First-principles data

Compound & Space group & System & Method & Remark & Result \\
\hline
MgSnN$_2$ (magnesium tin nitride) & P3m1 & - & PBEsol+D3(BJ) & - & bulk modulus 122 GPa \\
perovskite caesium cadmium fluoride & - & +3% biaxial (111) strain at constant perpendicular cell length & LDA & doubtful & hole mass (harmonic mean over directions) 1.072 m_e \\